ordered Hf0.5Zr0.5Al3(001) in I4mm was studied in DFT-PBEsol, where its surface energy equals 1.73 J m⁻². Within r2SCAN+rVV10, GeMo2O6 in P42/mnm is found to have a volume per atom of 10.4 Å^3/atom. TaLiCs2O4 in Pca21 was studied in HSE06, on the structure from r2SCANh, where its ion-clamped dielectric constant from the HSE06 hybrid functional equals 2.90. LuPt2CdBi2 in I-42d was studied in r2SCAN+rVV10, where its calculated density equals 12.81 g/cm^3, its decomposition energy (negative if stable) equals 35 meV per atom, its E_coh per atom equals 4.54 eV atom⁻¹ and its electronic density of states at the Fermi level N(EF) equals 0.35 per eV per atom. Al3B8 in P6/mmm (spin-orbit: if heavy) was studied in anisotropic Eliashberg theory in r2SCAN, where its superconducting transition temperature from anisotropic Eliashberg theory in r2SCAN, including any correction for spin-orbit coupling equals 4.8 K. Ta2CoNi4 in C2/m was studied in DFT-r2SCAN, where its shear modulus equals 91 GPa and its Young's modulus E equals 241 GPa. The (110) surface of HfSn2S4 in Pbam was studied in r2SCAN+rVV10, where its surface energy equals 0.18 J m⁻². ordered Ba0.5Ca0.5SnTeO6 in P312 was studied in DFT-HSE06, where its calculated energy gap equals 4.59 eV. Within Boltzmann equation in PET-OMat, on a structure that the potential relaxed and DFT didn't, Fe4CoCdO8 in F-43m (temperature: 300, grain: 50) is found to have an average lattice thermal conductivity at 300 K from the Boltzmann transport equation with a machine-learned potential of 8.71 W/(m·K), a maximum directional lattice thermal conductivity κ_lat at T = 300 K (BTE with MLIP force constants) of 8.71 W/(m·K), a smallest eigenvalue of κ_lat (ML potential, phonon BTE, T = 300 K) of 8.71 W/(m·K), a κL anisotropy (max/min) at 300 K from the phonon BTE with an ML potential of 1.00, a MLIP-BTE average κ_lat at 300 K with no isotope scattering of 8.77 W/(m·K) and a mean relative phonon linewidth at 300 K (BTE, machine-learning potential) of 1.97 %. Within AMSET without the carriers' screening of phonons (r2SCAN's bands fitted to HSE06's, with spin-orbit coupling), AgInAl4Te8 in C2 is found to have an n-type carrier mobility at 600 K computed with AMSET of 83 cm2/V·s, a Seebeck coefficient calculated with AMSET at 600 K and an electron concentration of 10¹⁹ cm⁻³ of -265 μV K⁻¹, a second-best-axis μn at 600 K computed with AMSET of 91 cm2/V·s, an electron POP scattering rate at 600 K (undoped crystal) of 70.6 per ps, a fraction of electron scattering due to polar phonons in the pure crystal at 600 K of 92 % and a ratio of the maximum n-type power factor along the best axis to the worst-axis power factor at the same carrier concentration (AMSET, 600 K) of 2.2. Within DFT-r2SCAN, CoReY in Imma is found to have a largest site-resolved magnetic moment of 1.59 Bohr magnetons, a magnetisation μ0M of 0.00 T, a magnitude of the spin polarization at the Fermi level of 0.00 % and a min(E_non-FM) − EFM of -10 meV per magnetic atom. Within DFT-r2SCAN, NbTiO3N in P21 is found to have a volume per atom of 11.0 Å^3/atom. Within DFT-r2SCAN, CsBrO3 in R3m is found to have a calculated density of 4.30 g/cm^3 and an E_coh per atom of 2.80 eV atom⁻¹. CoMnP4(102) in P21212 (non-spin-polarized) was studied in DFT-r2SCAN, where its surface energy equals 1.59 J m⁻². Ti7TaN8 in Fm-3m was studied in DFT-r2SCAN, where its formation energy equals -1.84 eV atom⁻¹. The (001) surface of BaPd4Sb4 in I4/m was studied in DFT-r2SCAN, where its surface energy equals 0.53 J m⁻². LiNa2K3AsP17 in P1 was studied in DFT-r2SCAN, where its calculated density equals 2.07 g/cm^3, its decomposition energy (negative if stable) equals 19 meV per atom and its E_coh per atom equals 3.16 eV atom⁻¹. Within DFT-HSE06, Cs2Nd2(SeO3)(TeO3)I4 in Pm (remark: 4f levels left out) is found to have a calculated direct gap Eg^dir of 4.55 eV and a calculated Eg^SOC of 4.21 eV. Ni2La2I in C2 was studied in phonons alone in r2SCAN, at 300 K, where its electron mean free path λ at 300 K (r2SCAN) equals 2.4 nm. Ni3Cd2TeO8 in P4332 was studied in r2SCAN+U, where its bulk elastic modulus equals 152 GPa. Cu21OTe16 in P1 was studied in DFT-r2SCAN, where its width of the hyperbolic energy window equals 0.00 eV, its C*ab equals 11, its CIE 1976 lightness (L*) equals 54, its redness (a*) equals 4, its b* value equals -10 and its lowest principal plasma energy equals 1.61 eV. ordered In0.5GaAl0.5BiSb(010) in Fmm2 was studied in DFT-r2SCAN, where its surface energy equals 0.45 J m⁻². The (100) surface of Ac4As3 in Pm-3m was studied in r2SCAN+rVV10, where its surface energy equals 0.69 J m⁻². BeCo3Si4 in R3m was studied in DFT-r2SCAN, where its formation energy equals -0.37 eV atom⁻¹. Mg6As3P in Ia-3 was studied in DFT-HSE06, where its calculated energy gap equals 2.00 eV. W6ZrLi8N12 in C2/m was studied in DFT-r2SCAN, where its formation energy equals -0.95 eV atom⁻¹. TlCuIn6Se10 in P1 (temperature: 300) was studied in Boltzmann equation in PET-MAD, on a structure that the potential relaxed and DFT didn't, where its average lattice thermal conductivity at 300 K from the Boltzmann transport equation with a machine-learned potential equals 0.73 W/(m·K), its maximum directional lattice thermal conductivity κ_lat at T = 300 K (BTE with MLIP force constants) equals 0.87 W/(m·K), its smallest eigenvalue of κ_lat (ML potential, phonon BTE, T = 300 K) equals 0.61 W/(m·K), its κL anisotropy (max/min) at 300 K from the phonon BTE with an ML potential equals 1.43, its MLIP-BTE average κ_lat at 300 K with no isotope scattering equals 0.74 W/(m·K) and its mean relative phonon linewidth at 300 K (BTE, machine-learning potential) equals 2.79 %. Sc2La2O in P4/mmm was studied in r2SCAN, from the optical spectrum, where its conduction-electron plasma energy equals 3.66 eV. Within DFT-r2SCAN, MgPb3S4 in P4/mmm is found to have a formation energy of -0.84 eV atom⁻¹. Pt6AlSn in Fm-3m was studied in Meep, on r2SCAN, where its extinction ratio of the wire grid at 193 nm equals 27.9 dB and its wire-grid polarizer transmittance at 193 nm equals 28 %. Within r2SCAN+rVV10, Mo3Sb4AsTe2 in I4/mmm is found to have a calculated direct gap Eg^dir of 0.94 eV. AlCuSi2As4(100) in Pc was studied in DFT-r2SCAN (remark: may be polar), where its surface energy equals 0.76 J m⁻².